Calculated properties

Calculations on a neutral Ga-on-Te antisite (site 2 of 2) in Ga2TeSe [P3m1] (32-atom cell, from the pure elements) with PET-OMat-S (machine-learned potential) (remark: doubtful: it includes the strain energy of another functional's geometry) yield an energy of formation of 2.00 eV.
With GGA-PBE, we obtain for the neutral Cd_Zn defect in Cd2MgTe4Zn [P1] (32-atom supercell, referenced to the pure elements) an energy of formation of -0.06 eV.
Calculations on the neutral O_i defect in CoO3Zn [R-3] (40-atom supercell, referenced to the pure elements) with SCAN (remark: doubtful: it includes the strain energy of another functional's geometry) yield an energy of formation of 1.46 eV.
Calculations on a neutral Zr-on-Ta antisite in Zr2TaC3 [P-3m1] (24-atom cell, from the pure elements) with GGA-PBEsol yield an energy of formation of -0.44 eV.
With MACE-MPA-0 (machine-learned potential), we obtain for the neutral P_B defect in cristobalite-like BO4P (30-atom supercell, referenced to the pure elements) an energy of formation of 4.63 eV.
With LDA, we obtain for the neutral V_Ni defect in CoNiSi4 [P4/mmm] (24-atom supercell, referenced to the pure elements) (remark: doubtful: it includes the strain energy of another functional's geometry) an energy of formation of 2.77 eV.
Calculations on the neutral Ti_i defect in C2SiTi [R3m] (28-atom supercell, referenced to the pure elements) with MACE-MPA-0 (machine-learned potential) yield an energy of formation of 0.06 eV.
With SevenNet-l3i5 (machine-learned potential), we obtain for the neutral V_O defect in GeN2OSi [Cm] (-1.5% biaxial epitaxial strain on (001) (ordered-phase indexing), 35-atom simulation cell, elemental phases as reference) an energy of formation of 4.25 eV.
Calculations on a neutral Cr vacancy in CrFeO3 [R-3] (40-atom cell, from the pure elements) with r2SCAN+rVV10 yield an energy of formation of 6.89 eV.
Calculations on the neutral In_i defect in chalcopyrite CuInSe2 [I-42d] (32-atom supercell, referenced to the pure elements) with GGA-PBEsol yield an energy of formation of 2.33 eV.
Calculations on the neutral Mg_Zr defect in Mg2S6TiZr [R3] (40-atom supercell, referenced to the pure elements) with GGA-PBEsol (remark: doubtful: it includes the strain energy of another functional's geometry) yield an energy of formation of 3.86 eV.
With SevenNet-0 (machine-learned potential), we obtain for the neutral V_Se defect (site 3 of 3) in a sheet of Ge2SSe3 (36-atom supercell, referenced to the pure elements) an energy of formation of 0.00 eV.
Calculations on a neutral V vacancy in zircon-type LuVO4 [I41/amd] (36-atom cell, from the pure elements) with r²SCAN yield an energy of formation of 17.36 eV.
Calculations on the neutral Ge_Si defect (site 2 of 3) in GeSi7 [R3] (Ge-rich limit, 32-atom supercell) with PET-OMAD-S (machine-learned potential) yield an energy of formation of 0.17 eV.
Calculations on the neutral V_Se defect in hexagonal SeZn (Se-rich limit, 36-atom supercell) with SevenNet-0 (machine-learned potential) yield an energy of formation of 3.67 eV.
With GGA-PBEsol, we obtain for a neutral O vacancy (site 6 of 6) in La3YO6 [P3m1] (30-atom cell, from the pure elements) an energy of formation of 6.30 eV.
Calculations on the neutral V_N defect (next to 1 Ge and 2 Si) in Ge3N8Si3 [R3] (28-atom supercell, referenced to the pure elements) with PET-OMat-S (machine-learned potential) yield an energy of formation of 3.60 eV.
Calculations on the neutral C_Si defect in CGe2Si [P-4m2] (32-atom supercell, referenced to the pure elements) with WC (remark: doubtful: it includes the strain energy of another functional's geometry) yield an energy of formation of 0.51 eV.
With RPBE, we obtain for a neutral B vacancy in LaB6 [Pm-3m] (28-atom cell, La-rich) (remark: doubtful: it includes the strain energy of another functional's geometry) an energy of formation of 2.72 eV.
Calculations on the neutral Ti_Zr defect (8-fold site) in HfO8TiZr2 [I-4] (24-atom supercell, referenced to the pure elements) with SevenNet-l3i5+D3(BJ) (machine-learned potential) yield an energy of formation of 2.08 eV.
Calculations on the neutral Al_P defect in AlPS4 [I-4] (30-atom supercell, referenced to the pure elements) with LDA (remark: doubtful: it includes the strain energy of another functional's geometry) yield an energy of formation of 0.57 eV.
Calculations on a neutral Cu-on-S antisite (site 1 of 3) in Cu3PS4 [Pmn21] (32-atom cell, from the pure elements) with PET-OMat-S (machine-learned potential) yield an energy of formation of 2.46 eV.
With PET-OMat-S+D3(BJ) (machine-learned potential), we obtain for the neutral Cu_i defect in IKO4 [I41/a] (24-atom supercell, referenced to the pure elements) an energy of formation of -0.23 eV.
With SCC-DFTB (tight binding), we obtain for the neutral V_Si defect (site 2 of 4) in Si [C2/m] (48-atom supercell, referenced to the pure elements) (remark: doubtful) an energy of formation of 4.62 eV.
Calculations on the neutral Li_i defect in Ge4SiSn [C2] (24-atom supercell, referenced to the pure elements) with GGA-PBE yield an energy of formation of -0.07 eV.
Calculations on the neutral V_Sb defect (next to 3 Al and 1 B) in AlBSb2 [R3m] (28-atom supercell, referenced to the pure elements) with r²SCAN yield an energy of formation of 1.61 eV.
Calculations on the neutral V_Mg defect in AlB4Mg [Immm] (24-atom supercell, referenced to the pure elements) with PET-OMAD-S (machine-learned potential) yield an energy of formation of 1.86 eV.
Calculations on a neutral Zn interstitial in MgZn2O3 [P3m1] (36-atom cell, from the pure elements) with GGA-PBEsol yield an energy of formation of 3.33 eV.
Calculations on the neutral Bi_Mn defect in BiKMn [P4/nmm] (24-atom supercell, referenced to the pure elements) with r²SCAN yield an energy of formation of 1.60 eV.
With PET-OMat-S (machine-learned potential), we obtain for the neutral V_Te defect (next to 2 Ge and 4 Sn) in GeSnTe2 [P4/mmm] (32-atom supercell, referenced to the pure elements) an energy of formation of 1.96 eV.
With LDA, we obtain for the neutral V_Al defect in AlAs2In2N [Imm2] (30-atom supercell, referenced to the pure elements) (remark: doubtful: it includes the strain energy of another functional's geometry) an energy of formation of 2.71 eV.
Calculations on the neutral V_Sn defect (next to 3 Se and 3 Te) in S2SeSn2Te [P3m1] (-0.75% biaxial epitaxial strain on (0001) (ordered-phase indexing), 24-atom simulation cell, elemental phases as reference) with optB88-vdW (remark: doubtful: it includes the strain energy of another functional's geometry) yield an energy of formation of 1.43 eV.